First-principles data

| Formula | Symmetry | Theory | Shear modulus [GPa] | Young's modulus [GPa] | Poisson ratio | Density [g/cm³] | Hydrostatic bulk modulus [GPa] | Universal anisotropy index |
|---|---|---|---|---|---|---|---|---|
| Cu3Ga2Cr12Se24 | I-4m2 | r²SCAN | 29.1 | 76.6 | 0.32 | 5.55 | 69.6 | 0.04 |